Calculated properties

With PBEsol, we obtain for GaSrLiP₂ (space group I4̄m2) (uniaxially strained by -1% along [110]) (remark: without LO-TO splitting) a highest phonon wavenumber at q = 0 (without LO–TO splitting) of 453 cm-1. With HSE06@PBE, we obtain for InGaP2 (space group Cm) (at 1.5 GPa) a calculated band gap E_g of 2.0 eV. In the lab, InGaP2 (phase not stated) shows a band gap of 1.83 eV (p-type layer in tandem cell).